compound  case  theory  remark  result
amorphous SiBCN with 8% H (modelled as Si28B24N54C8H10)  reaction B-N + HF → B-F + H-N of one molecule with one B-N bond, at one 1.44 Å bond picked for a low transition state, with the attacked B bonded to 3 N, and the leaving N to 1 H, 1 B and 1 Si at angles of 116° and 118° to the bond  r2SCAN on r2SCAN+rVV10 geometries  not checked against measurements; the glass is a bond-switching model; this glass's gap and easiest reactions may be those of defects  energy of the molecule beside the bond before it reacts (relative to the free gas and the empty glass) -0.54 eV
SiOCH model surface of methylated a-SiO2 (2.8 Si-CH3/nm², 1.4 OH/nm²)  reaction O-H* + Ru(dmbd)(CO)3 → O-Ru(CO)3(dmbd·H)* (Ru(dmbd)(CO)3 = tricarbonyl(2,3-dimethylbutadiene)ruthenium) at a full inhibitor layer of acetic acid (bound by AcOH + OH* → C2H3O2* + H2O; 0.7 per nm²), lateral cell area: 1.45 nm²  HSE06-D3(BJ)//r2SCAN+rVV10  not checked against measurements; one patch of a glass that a learned potential made; the slab may have a lower form  reaction energy (from the separated reactants to the adsorbed products) 1.59 eV
Nb(CH2)(CH3)(ads) → Nb(CH3)(ads) + CH2(ads) on NbSi2(10-12) with Si termination  -  RPBE//rev-vdW-DF2  -  activation barrier from the adsorbed reactant 0.79 eV
t-phase Hf0.5Zr0.5O2 (P42/nmc) with 3.12% Ba (cation-site basis) and 1.56% compensating O vacancies (O-site basis)  εxx = εyy = -3% referred to the polar phase's (111) plane, this phase's own lowest-energy orientation, one SQS realization, Zr16Hf15BaO63  PBEsol  not checked against measurements; the tetragonal cell is distorted, and is tetragonal only on average  shortest edge of the pseudocubic cell 5.142 Å; middle edge of the pseudocubic cell 5.153 Å; longest edge of the pseudocubic cell 5.249 Å
gas-phase reaction Hf(OMe)4(NHMe2) → Hf(OMe)4 + HNMe2  -  a collision-limit estimate on PBE0-D3(BJ)  not checked against measurements  log10 of an upper bound on the high-pressure rate constant in s⁻¹ (200 °C) 10.3; log10 of an upper bound on the high-pressure rate constant in s⁻¹ (300 °C) 11.6; log10 of an upper bound on the high-pressure rate constant in s⁻¹ (400 °C) 12.5
reaction Ru(CH2CHCHCH2)(PhEt)* + O* → Ru(CH2CHCHCH2)* + cyclo[C(CH2CH3)CH(O)CHCHCHCH]* on Ru(10-11)  PhEt: ethylbenzene  r2SCAN+rVV10//rev-vdW-DF2  this method puts whole depositions too far uphill  reaction energy (each species adsorbed separately) 0.93 eV
Mo(110) whose terrace holds 0.9 F atoms per nm²  etch step *MoOF + *F → MoOF2(g) (the Mo is an adatom, and takes F from the terrace), lateral cell area of 1.12 nm²  transition-state theory on RPBE//r2SCAN+rVV10  not checked against measurements; the products lie above the transition state  log10 of the rate constant of crossing the barrier in s⁻¹ (25 °C) 2.0; log10 of the rate constant of crossing the barrier in s⁻¹ (250 °C) 6.8; log10 of the rate constant of crossing the barrier in s⁻¹ (600 °C) 9.3
OH⁻ attack on GeH(SiH3)F–H (molecular model of SiGe) in water with rupture of the Ge–H bond  with 3 extra explicit water molecules and 1 M etchant, via an associative route other than the lowest route identified  r2SCAN-D4/SMD//B3LYP-D4  this method missed its lab check; rough, as a constrained structure stands in for a saddle; ωB97M-V's barriers for Ge and SiGe are far above those from measured etch rates  Gibbs energy barrier at 25 °C (largest rise from the reactants or any minimum reached first) 83.5 kJ/mol
amorphous Ga-Zn oxide (Ga:Zn = 1:5)  interstitial H (charge 0; as H on metal; nearest metals Zn at 1.6 Å, Zn at 1.7 Å, Zn at 2.6 Å, Zn at 2.7 Å and Ga at 3.3 Å)  HSE06 on r2SCAN geometries  not checked against measurements; a learned potential made the glass; the structure isn't a minimum in HSE06; this form is never the stable one in HSE06  standard deviation of the whole ESR pattern from In, Ga and H hyperfine splittings 9.1 mT; standard deviation of the whole ESR pattern from In, Ga and H hyperfine splittings (without the nucleus that adds most) 1.3 mT; participation ratio of the spin (as a share of a cell of about 150 atoms) 0.075
Cl2 adsorbed on the hydroxylated anatase TiO2 (001) surface (4.7 terminal OH nm⁻²)  molecular adsorption, coverage 0.78 nm⁻²  r2SCAN+rVV10  the real surface's reconstruction is left out  net Bader charge on the adsorbate -0.06 e; vacuum level shift on adsorption 0.13 eV
AlOF in the amorphous phase  top Al atom (originally bonded to 4 F and 2 O) carrying 2 Me2amd (the surface has 2 F fewer; Me2amd = N,N'-dimethylacetamidinate), 1.39 nm² supercell with the surface rebuilt  r2SCAN+rVV10  a state may be metastable; one site of one small amorphous model  Bader charge of the Al atom 2.59 e; total Bader charge of the ligands -1.60 e; outward displacement of the Al atom 0.11 Å; length of the Al atom's shortest bond to the surface 1.80 Å; number of the Al atom's remaining bonds to the surface 4
aluminum arsenide (AlAs)  Ti substitutional on Al, charge +1, defect conc. 1E20 cm-3, w/o free-carrier scattering  HSE06 (partly with r2SCAN force constants) + T-matrix and Boltzmann transport  the same calculation in r2SCAN missed its lab check on dopants that give free carriers; the defect's scattering is probably a little low  reduction of the lattice thermal conductivity at 300 K 56 %; added thermal resistivity at 300 K 13 m K/kW